DFT results

α-cristobalite SiO2(101) with 4.9 single silanols per nm², band of the antisymmetric C-H stretch of CH3 bonded to C (4 modes per cell) at the reacting site after the step O-SiMe3* + AlMe2(OiPr) → O-AlMe(OiPr)* + SiMe4 (earlier: SiMe3(NMe2) binds at O-H and loses NMe2 as HNMe2), 1.6 nm² cell / PBEsol (remark: such values missed their lab check in r2SCAN+rVV10; the product may have lower forms) / intensity-weighted harmonic frequency ΣI_iω_i/ΣI_i 3033 cm^-1
unpassivated Si(100) reconstructed into asymmetric dimers with p(2×2) periodicity, band of the C-C stretch of CH bonded to two C and Hf (mixed with the bend of CH bonded to two C and Hf; the higher in wavenumber of 2 such; 2 modes per cell) at the reacting site after the step HfCp(NMe2)3 → Hf(C5H5)(NMe2)2* + NMe2*, lateral cell size 1.2 nm² / r²SCAN+rVV10 (remark: the product may have lower forms) / intensity-weighted harmonic frequency ΣI_iω_i/ΣI_i 1390 cm^-1 / harmonic band position after H → D exchange 1356 cm^-1